Calculated properties

Crystal & Space group & Theory & Result \\
\hline
intermetallic Ba₅Pt & Pmma, #51 & r2SCAN meta-GGA & N(EF) 0.91 per eV per atom \\
Sr6Si2O & P21/c & r2SCAN meta-GGA & G 20.0 GPa; modulus of elasticity in tension 48.7 GPa; Poisson's ratio ν 0.22; ρ 3.50 g/cm³; incompressibility K 28.1 GPa; universal anisotropy index A^U 0.51 \\
intermetallic YAg₅Zn₂ & Immm, #71 & r2SCAN meta-GGA & interband part of Im ε(ω) at a photon energy of 3 eV 5.0; interband part of Im ε(ω) at a photon energy of 5 eV 5.9 \\
TaGa3 & I4/mmm & r2SCAN meta-GGA & closest Ga–Ga contact distance 2.68 Å; dNN(Ta–Ga) 2.68 Å \\